Calculated properties

* V2CH (P3m1): r²SCAN net spin moment 0.0 μ_B/atom
* 12R-Cs2NaCrF6: r2SCAN+U (remark: the magnetic order is undecided) net spin moment 0.3 μ_B/atom
* hexagonal Sc5Pt3 (P6_3/mcm): r²SCAN net spin moment 0.0 μ_B/atom
* trigonal RbNa5Se3 (P-3m1): r²SCAN net spin moment 0.0 μ_B/atom